formula  case  functional  Ta-Cl distance at the transition state (a bond that the reaction forms) [Å]  Ta-Cl distance at the transition state (a bond that the reaction breaks, shorter of two) [Å]  Ta-Cl distance at the transition state (a bond that the reaction breaks, longer of two) [Å]  lower bound on the transition state's imaginary frequency [cm-1]
(110) surface of tantalum carrying 3.3 Cl per nm² on the terrace  etch step *TaO + *Cl → TaOCl(g) (the Ta is an adatom, and takes Cl from the terrace), periodic surface cell, 1.23 nm² in area  r²SCAN+rVV10  3.23  2.61  4.11  42